DFT results

We ran r²SCAN with half a core hole on an O atom (neighbours In at 2.12 Å (which has 4 O), Ga at 2.12 Å (6 O), In at 2.13 Å (6 O), In at 2.42 Å (6 O); 2.21 Å from the defect) at an O vacancy (charge +2; the missing O was bonded to 3 In and 1 Ga; nearest metals In at 2.1 Å, Ga at 2.3 Å, In at 2.5 Å, In at 3.0 Å and Ga at 3.3 Å) in glassy InGaZnO<sub>4</sub> (broadened by 1 eV, energy scale aligned to the experimental peak of ZnO) (remark: such values missed their lab check; a learned potential made the glass; includes a lasting rearrangement of the glass) and found that its oxygen K-edge XAS onset (0.25 Mb cross-section threshold) is 531.16 eV, its centroid energy of the O K-edge absorption spectrum between 528 and 548 eV is 538.43 eV, its position of the 1st of 3 absorption peaks at the O K edge is 534.9 eV, its energy of the 2nd of 3 maxima in the oxygen K-edge X-ray absorption spectrum is 537.5 eV and its oxygen K-edge NEXAFS peak position (3rd peak out of 3) is 546.7 eV.